Re-substituted 2H-WSe2 (P63/mmc, 12.5% of the W sublattice, 2.0×10²¹ dopants/cm³), bulk layered crystal, periodic array of neutral dopants, at the undoped r2SCAN+rVV10 lattice, site symmetry mm2 / r²SCAN+rVV10 (remark: not checked against measurements; another form is close in energy, and other methods may prefer it) / average distance from Re to its nearest neighbors 2.531 Å / length of the shortest bond to rhenium 2.494 Å / maximum Re–ligand bond length 2.549 Å / distance of Re from the ideal lattice position 0.20 Å / ⟨dNN⟩ of the replaced atom in the pure host 2.533 Å / mean linear strain ε_lin if the fixed-cell constraint were released -0.082 %